When a substitutional Pd impurity at the Mg site (PdMg) in MgO (net spin 1 μB at charge -1 and 0 μB at charge -2) is calculated with r2SCAN (remark: such values missed their lab check), the spectral width of the emission at T = 0 K (h⁺ capture, initial q = -2) is 0.60 eV.

We ran HISS on a substitutional As impurity at the O site (AsO) in c-In$_{2}$O$_{3}$ (net spin 1 μB at charge +2 and 0 μB at charge +1) (remark: it has rearranged away from the named sites; one charge is never the lowest (negative U); such values missed their lab check) and found that its spectral width of the emission at T = 0 K (e⁻ capture, initial q = +2) is 0.44 eV.

We ran r2SCAN on a substitutional Ni impurity at the Y site (NiY) in cubic Y$_{2}$O$_{3}$ (Ia$\bar{3}$, No. 206) (on the Y site with 6 O neighbours at a mean 2.28 Å, net spin 2 μB at charge -1 and 1 μB at charge -2, in a metastable form at charge -1) (remark: one vibration describes it poorly; the host also self-traps holes; such values missed their lab check) and found that its spectral width of the emission at T = 0 K (h⁺ capture, initial q = -2) is 0.45 eV.

We ran DD-r2SCAN on a substitutional Mn impurity at the Ti site (MnTi) in rutile TiO$_{2}$ (P4$_{2}$/mnm, No. 136) (net spin 4 μB at charge -1 and 5 μB at charge -2) (remark: depends on the cell's size; the host also self-traps holes; such values missed their lab check) and found that its spectral width of the emission at T = 0 K (h⁺ capture, initial q = -2) is 0.57 eV.

When the vacancy-Ca pair (VO–CaGa) in β-Ga$_{2}$O$_{3}$ (C2/m, No. 12) (on the O site with 3 Ga neighbours at a mean 1.91 Å and the Ga site with 6 O neighbours at a mean 2.00 Å, net spin 1 μB at charge 0 and 0 μB at charge -1, in a metastable form at charge -1) is calculated with HISS (remark: one charge is never the lowest (negative U); the host also self-traps holes; such values missed their lab check), the spectral width of the emission at T = 0 K (h⁺ capture, initial q = -1) is 0.55 eV.

When the N-B pair (NSi–BSi) in Si (net spin 0 μB at charge 0 and 1 μB at charge -1) is calculated with HISS (remark: such values missed their lab check), the spectral width of the emission at T = 0 K (h⁺ capture, initial q = -1) is 0.15 eV.

We ran r2SCAN on Ti on Si's site next to interstitial H in beta-Si3N4 (P63/m) (net spin 1 μB at charge -2 and 0 μB at charge -3, in a metastable form at charge -2) (remark: the pair isn't bound at some charges; such values missed their lab check) and found that its spectral width of the emission at T = 0 K (h⁺ capture, initial q = -3) is 0.66 eV.

When the H-Hf pair (H$_{\mathrm{i}}$–Hf$_{\mathrm{Al}}$) in corundum (Al$_{2}$O$_{3}$) (net spin 1 μB at charge +1 and 0 μB at charge 0) is calculated with r2SCAN (remark: one charge is never the lowest (negative U); such values missed their lab check), the spectral width of the emission at T = 0 K (e⁻ capture, initial q = +1) is 0.76 eV.

When C on O's site in hexagonal La2O3 (P-3m1) (net spin 2 μB at charge +2 and 1 μB at charge +1) is calculated with DD-r2SCAN (remark: one charge is never the lowest (negative U); such values missed their lab check), the spectral width of the emission at T = 0 K (e⁻ capture, initial q = +2) is 0.46 eV.

When the vacancy-Si pair (VGe–SiGe) in Ge (net spin 2 μB at charge -2 and 1 μB at charge -3) is calculated with HSE06 (remark: the spin is unsure; the pair isn't bound at some charges; depends on the cell's size; such values missed their lab check), the spectral width of the emission at T = 0 K (e⁻ capture, initial q = -2) is 0.06 eV and the spectral width of the emission at T = 0 K (h⁺ capture, initial q = -3) is 0.04 eV.

We ran DD-r2SCAN on a substitutional Os impurity at the Ge site (OsGe) in argutite (GeO$_{2}$) (net spin 2 μB at charge 0 and 1 μB at charge -1) (remark: such values missed their lab check) and found that its spectral width of the emission at T = 0 K (h⁺ capture, initial q = -1) is 0.60 eV.

When a substitutional Ru impurity at the Ti site (RuTi) in tetragonal SrTiO$_{3}$ (net spin 2 μB at charge +2 and 3 μB at charge +1) is calculated with HISS (remark: depends on the cell's size; may include a distortion of the host itself; such values missed their lab check), the spectral width of the emission at T = 0 K (e⁻ capture, initial q = +2) is 0.57 eV.

When a substitutional Tc impurity at the Si site (TcSi) in quartz (SiO$_{2}$) (P3$_{2}$21, No. 154) (net spin 3 μB at charge 0 and 4 μB at charge -1) is calculated with HISS (remark: such values missed their lab check), the spectral width of the emission at T = 0 K (e⁻ capture, initial q = 0) is 0.58 eV and the spectral width of the emission at T = 0 K (h⁺ capture, initial q = -1) is 0.63 eV.

When a substitutional Pb impurity at the Zn site (PbZn) in ZnO (net spin 1 μB at charge +1 and 0 μB at charge 0) is calculated with HISS (remark: such values missed their lab check), the spectral width of the emission at T = 0 K (e⁻ capture, initial q = +1) is 0.47 eV and the spectral width of the emission at T = 0 K (h⁺ capture, initial q = 0) is 0.48 eV.

When the H-In pair (H$_{\mathrm{i}}$–In$_{\mathrm{Hf}}$) in baddeleyite-type HfO$_{2}$ (net spin 1 μB at charge -1 and 0 μB at charge -2, in a metastable form at charge -2) is calculated with HISS (remark: one charge is never the lowest (negative U); a lower electronic state was found; the pair isn't bound at some charges; the host also self-traps holes; such values missed their lab check), the spectral width of the emission at T = 0 K (h⁺ capture, initial q = -2) is 0.50 eV.

When a substitutional C impurity at the O site (CO) in monoclinic ZrO$_{2}$ (on the O site with 3 Zr neighbours at a mean 2.09 Å, net spin 1 μB at charge +5 and 0 μB at charge +4, in a metastable form at charge +4) is calculated with r2SCAN (remark: it has rearranged away from the named sites; one charge is never the lowest (negative U); such values missed their lab check), the spectral width of the emission at T = 0 K (e⁻ capture, initial q = +5) is 0.53 eV.

We ran r2SCAN on a substitutional Co impurity at the Al site (CoAl) in AlN (net spin 3 μB at charge -1 and 2 μB at charge -2) (remark: such values missed their lab check) and found that its spectral width of the emission at T = 0 K (h⁺ capture, initial q = -2) is 0.52 eV.

When a substitutional Cr impurity at the Hf site (CrHf) in ordered Hf$_{0.5}$Zr$_{0.5}$O$_{2}$ (Pc, No. 7) (net spin 1 μB at charge +1 and 2 μB at charge 0) is calculated with DD-r2SCAN (remark: such values missed their lab check), the spectral width of the emission at T = 0 K (e⁻ capture, initial q = +1) is 0.56 eV.

We ran r2SCAN on the vacancy-Hf pair (VGa–HfIn) in monoclinic InGaZnO$_{4}$ (P2/m, No. 10) (with its cations ordered, on the In site with 6 O neighbours at a mean 2.19 Å, net spin 0 μB at charge +2 and 1 μB at charge +1, in a metastable form at charge +2 and +1) (remark: the same atoms are lower as another defect; the spin is unsure; may be a broken-symmetry spin state; such values missed their lab check) and found that its spectral width of the emission at T = 0 K (e⁻ capture, initial q = +2) is 0.37 eV.

When the N-N pair (N$_{\mathrm{i}}$–N$_{\mathrm{C}}$) in 4H-SiC (on the quasi-cubic site of C, net spin 1 μB at charge +1 and 0 μB at charge 0, in a metastable form at charge 0) is calculated with HISS (remark: it has rearranged away from the named sites; such values missed their lab check), the spectral width of the emission at T = 0 K (e⁻ capture, initial q = +1) is 0.34 eV.

We ran DD-r2SCAN on interstitial C (C$_{\mathrm{i}}$) in cubic C (Fd$\bar{3}$m, No. 227) (net spin 0 μB at charge 0 and 1 μB at charge -1) (remark: the spin is unsure; may be a broken-symmetry spin state; such values missed their lab check) and found that its spectral width of the emission at T = 0 K (e⁻ capture, initial q = 0) is 0.18 eV and its spectral width of the emission at T = 0 K (h⁺ capture, initial q = -1) is 0.19 eV.

When a substitutional Ti impurity at the W site (TiW) in 2H-WSe$_{2}$ (net spin 0 μB at charge 0 and 1 μB at charge -1) is calculated with HISS (remark: the spin is unsure; such values missed their lab check), the spectral width of the emission at T = 0 K (e⁻ capture, initial q = 0) is 0.07 eV.

We ran HISS on a substitutional B impurity at the Be site (BBe) in wurtzite BeO (net spin 1 μB at charge 0 and 0 μB at charge -1) (remark: one charge is never the lowest (negative U); such values missed their lab check) and found that its spectral width of the emission at T = 0 K (h⁺ capture, initial q = -1) is 1.17 eV.

We ran DD-r2SCAN on a substitutional Ir impurity at the Ga site (IrGa) in GaAs (net spin 1 μB at charge +1 and 2 μB at charge 0) (remark: the spin is unsure; such values missed their lab check) and found that its spectral width of the emission at T = 0 K (e⁻ capture, initial q = +1) is 0.11 eV and its spectral width of the emission at T = 0 K (h⁺ capture, initial q = 0) is 0.11 eV.